SevenNet-l3i5 (machine-learned potential) gives rock-salt ScN in Fm-3m (+1.5% biaxial strain in the (001) plane) a minimum optical phonon frequency ω_min at the Γ point (imaginary modes negative) of 278.7 cm-1.
PET-MAD-S 1.6+D3(BJ) (machine-learned potential) predicts that AlBNP in P3m1, #156 (-1.5% axial strain in the [1-100] direction) has a minimum optical phonon frequency ω_min at the Γ point (imaginary modes negative) of 196.4 cm-1.